Computed values

Calculations on NiZnSb (space group F-43m) (relaxed using the r2SCAN functional) with r2SCAN+SOC yield a ρ₀ × λ, isotropic constant electron mean free path of 10.0 ×10⁻¹⁶ Ω m².

Calculations on H–N bond scission of NH* to H* + N* over the Al termination of RuAl(100) with rev-vdW-DF2 yield a breaking N-H bond distance at the TS of 1.46 angstrom, a transition-state imaginary-mode wavenumber with immobile slab atoms, sign dropped of 1070 1/cm, a net Bader charge on the adsorbate in the activated complex of -1.75 e and a ZPE(TS) − ZPE(reactant state) of -0.15 eV.

Calculations on the reaction HfI3* + F* + SiI4(g) → HfI4* + SiFI3(g) at a top Hf atom (originally bonded to 5 F and 1 O) on amorphous HfO2 film surface carrying 6.7 fluorine atoms per nm² (1.19 nm² surface cell) with HSE06-D3(BJ)//r2SCAN+rVV10 (remark: not checked against measurements; a state may be metastable; one patch of a glass that a learned potential made; the surface is metastable, as it has a lower form) yield an energy of reaction for ligand uptake of -0.45 eV.

Calculations on one H2 molecule in hydrogenated amorphous silicon carbide (a-SiC:H, 42 at.% H, Si40C44H60 cell) (at rest in the lowest-energy site of one cell, centered 2.3 Å from the nearest atom of the pristine glass, shortest H–H contact 2.07 Å) with r2SCAN+rVV10 (remark: the glass is a bond-switching model) yield a net charge of the molecule from Bader analysis of -0.01 e, a guest molecule bond length of 0.748 angstrom, a displacement of the most displaced atom of the amorphous host of 0.06 angstrom and a strain energy E_strain of the host glass of 0.01 eV.

Calculations on a C atom (in C5H7O2; bonded to 3 H and C; C-C 1.48 Å) of reacted acetylacetone (enol) (split into C5H7O2 (on Si) and H (on O)) on dehydrated amorphous SiO2 with strained, exposed Si sites and 1.4 free OH/nm² (θ = 0.69 nm⁻²) with HSE06 ΔSCF on r2SCAN+rVV10 geometries (remark: not checked against measurements; one small patch, and a learned potential made the glass; the surface is metastable, as it has a lower form; other products may be lower) yield a C 1s BE shift from Hacac vapor (reference atom: C bonded to 3 H and C, heavy-neighbor distance 1.49 Å) of 0.62 eV.

With optB88-vdW//rev-vdW-DF2, we obtain for the reaction Al(Me-amd)I* → Al(Me-amd)* + I* on Al/Ir-terminated IrAl(110) (Me-amd: N,N'-dimethylacetamidinate) (remark: this method puts whole depositions too far uphill) a reaction energy relative to isolated adsorbed species, without coadsorbate interactions of -0.23 eV.

Calculations on the reaction [C5H6O2]H* + AlMe2(OiPr) → [C5H6O2]AlMe(OiPr)* + CH4 (AlMe2(OiPr) = isopropoxodimethylaluminium) at a full inhibitor layer of acetylacetone (enol) (bound by Hacac → C5H7O2* + ½ H2; 2.5 per nm²) on clean ruthenium (0001) surface (1.57 nm² supercell) with rev-vdW-DF2//r2SCAN+rVV10 (remark: not checked against measurements) yield a ΔE‡ relative to the separated reactants of 0.15 eV, a reaction barrier from the adsorbed state of 1.36 eV, a reaction energy with the products still adsorbed, referenced to the separated reactants of -2.83 eV and an E(separated products) − E(separated reactants) of -2.55 eV.

Calculations on AlH(CH3)2(ads) → AlH(CH3)(ads) + CH3(ads) on θ-CuAl2(001) (Al-terminated, Cu precoverage 21.9 nm⁻²) (surface cell area 1.46 nm²) with r2SCAN+rVV10//rev-vdW-DF2 (remark: the same calculation in rev-vdW-DF2 missed its lab check on clean surfaces' barriers; the surface itself rearranges; a bond is so stretched that an adsorbate may be little more than its pieces; the layer rearranges into a lower form than its reference; an adsorbed state may be short-lived; the layer has a lower arrangement that the search missed; counts from the reactant's rearranged layer; the top may be too high, as its layer is in a higher form than the reactant's; the layer is metastable) yield a reverse activation barrier from the separately adsorbed products of 0.25 eV.

With DFT (PBEsol), we obtain for C15 LuRh2 (space group Fd-3m) (relaxed using the r2SCAN functional) a ρ₀ × λ, isotropic constant electron mean free path of 15.6 ×10⁻¹⁶ Ω m².

Calculations on the gas-phase reaction RuO3 → RuO + O2 with transition-state theory on PBE0-D3(BJ) with Lindemann falloff (remark: the same calculation in ωB97M-V missed its lab check on main-group rates; the saddle lies below the separated products; spin-orbit coupling is treated only roughly; the products need a change of spin) yield a log10 of the upper-bound rate coefficient in s⁻¹ (300 °C, 100 Pa N2 buffer gas) of -21.7.

With LAK on r2SCAN geometries, we obtain for an O atom (bonded to 3 Ga; 2.85 Å from the defect) at an O vacancy holding one H (charge -1; as H on metal; the missing O was bonded to 3 Ga; nearest metals Ga at 1.4 Å, In at 2.1 Å, Zn at 2.4 Å, Ga at 3.3 Å and Ga at 3.4 Å) in amorphous In-Ga-Zn oxide (In:Ga:Zn = 1:3:2) (remark: such values missed their lab check; a learned potential made the glass; metals trap two of the electrons, and in HSE06 such forms are almost never as stable as charge +1) a C_Q(¹⁷O) of 5.19 MHz.

Calculations on an O atom (bonded to 2 In and 2 Zn; 3.75 Å from the defect) at interstitial H (charge -1; as a hydroxyl; nearest metals Ga at 2.4 Å, Zn at 2.5 Å, Ga at 2.8 Å, Ga at 2.9 Å and In at 3.0 Å) in amorphous multicomponent oxide with In, Ga and Zn cations in a mole ratio of 4:2:3 with DFT (r2SCAN) (remark: such values missed their lab check; a learned potential made the glass; it may ionize in a larger cell; metals trap two of the electrons, and in HSE06 such forms are almost never as stable as charge +1; includes a lasting rearrangement of the glass) yield a C_Q(¹⁷O) of 2.34 MHz and a quadrupolar asymmetry of 0.38.

With ωB97M-V//ωB97X-D3(BJ), we obtain for dissociative electron ionisation of an isolated MnCl(CO)5 molecule into Mn(CO)5⁺, atomic chlorine and 2 outgoing electrons (remark: not checked against measurements) a 0 K thermochemical limit for the reaction of 10.47 eV.

Calculations on random substitution of nitrogen by carbon in Ta2N (space group P-3m1) (concentration 9% on the nitrogen sublattice, 3.0 per 100 sites overall) with DFT (PBEsol) yield a shortest C–C distance of 3.08 angstrom, a shortest C–N distance of 3.07 angstrom, a shortest C–Ta distance of 2.16 angstrom, a shortest N–N distance of 3.07 angstrom, a shortest N–Ta distance of 2.15 angstrom and a shortest Ta–Ta distance of 2.95 angstrom.

With RPBE, we obtain for the Li-rich antiphase boundary on (1 0 1) with displacement vector 1/2[1 -1 0] in L12 Al3Li (remark: not checked against measurements) a specific energy of the antiphase boundary, referenced to an elemental aluminum reservoir of 0.133 J/m^2.

Calculations on the electron-induced heterolytic cleavage SnH3F → SnH3⁺ + F⁻ in the gas phase with CCSD(T)//ωB97X-D3(BJ) (remark: not checked against measurements) yield a 0 K thermochemical limit for the reaction of 9.33 eV.

With DFT (r2SCAN), we obtain for an O atom (bonded to 2 Ga and 1 Zn; 3.81 Å from the defect) at interstitial H (charge -1; as a hydroxyl; nearest metals Ga at 2.4 Å, Ga at 2.6 Å, Zn at 2.9 Å, In at 2.9 Å and Zn at 3.0 Å) in InGaZnO4 in the amorphous phase (remark: such values missed their lab check; a learned potential made the glass; it may ionize in a larger cell; metals trap two of the electrons, and in HSE06 such forms are almost never as stable as charge +1; includes a lasting rearrangement of the glass) a C_Q(¹⁷O) of 3.84 MHz and a quadrupolar asymmetry of 0.26.

With rev-vdW-DF2, we obtain for TaH2 (space group Fm-3m) (remark: not checked against measurements) a formation energy from the elements of -0.10 eV atom⁻¹.

Calculations on interstitial O2 in amorphous In-Zn-O (In:Zn = 5:1) (at a site beside a void where it rests at charge 0 as a triplet O2 molecule, with O bonded to In at 2.37 Å, In at 2.44 Å, and O bonded to no metal, Fermi level at the conduction band minimum, against O2 gas) with hybrid DFT (HSE06) (remark: a learned potential made the glass; not checked against measurements, and a related check on crystals missed; without dispersion; one site in one model; includes a lasting rearrangement of the glass) yield an E^f (q = -1) of 0.84 eV.

Calculations on an O atom (in CO; bonded to C, and to Ti of the surface) of reacted CoCp(CO)2 (split into C5H5Co (on Si and Ti), CO (on Ti) and CO (on Si and Ti)) on clean C54-TiSi2(001) (θ = 0.64 nm⁻²) with r2SCAN+rVV10 (remark: the thin slab distorts; the surface is metastable, as it has a lower form; other products may be lower) yield a d_O-C of 1.30 angstrom, an O–Ti(surf) bond length of 2.01 angstrom and a height h above the top non-H atom of the adsorbate-free slab of 1.9 angstrom.

Calculations on Br at the Se position in hexagonal CdSe with r2SCAN+rVV10 yield a Bader charge on Br for defect charge state q = +1 of -0.58 e.

Calculations on near-interface O vacancy in Al2O3/Al0.25Ga0.75N(0001) (0.8 Å into the amorphous Al2O3 from interface 1, the Ga face, (0001), of Al0.25Ga0.75N against Al2O3, total charge 0, reaction: the O vacancy + H2 → 2 H on its cations) with RPBE (remark: one path at one site in one model; an end point may not be fully relaxed; the path dips below its end; the products have a lower arrangement; not checked against measurements) yield a final-state energy relative to the isolated neutral site and gas-phase H2 of 1.27 eV.

Calculations on Si2Cl6* → 2 SiCl3* on Si-terminated Mo3Si(110) with RPBE//rev-vdW-DF2 (remark: not checked against measurements) yield a reaction energy relative to isolated adsorbed species, without coadsorbate interactions of -2.04 eV.

Calculations on a substrate-free Hf0.5Zr0.5O2 film with a thickness of 6 cation layers, cut parallel to the (001) plane of the polar Pca21 crystal (polar axis c, Hf and Zr in alternate planes, 1×2 cell, with 2 × (OH⁻ added on the positive face and H⁺ added on the negative face), doped with 1 Ti for Hf per 53 Å² cell, dopants in the outermost cation layer at the polarization's negative face) with r2SCAN on r2SCAN+rVV10 geometries (remark: not checked against measurements; sensitive to the arrangement of H) yield an E_vac offset change vs. undoped film (P+ face minus P− face) of -1.33 eV.